DFT results

PrFe2Ga8 (Pbam, #55)
functional: r²SCAN
net magnetisation without the 4f contribution: 0.00 μB per formula unit

HoIr (Pm-3m, #221)
functional: r²SCAN
net magnetisation without the 4f contribution: 0.00 μB per formula unit

K2ErPuTe4 (P2/m, #10)
functional: r2SCAN+rVV10
net magnetisation without the 4f contribution: 0.00 μB per formula unit

TmFe4Ge2 (Pnnm)
functional: r²SCAN
net magnetisation without the 4f contribution: 9.67 μB per formula unit
magnetisation excluding the 4f contribution: 1.09 T
percentage spin polarisation at EF without 4f moments: -12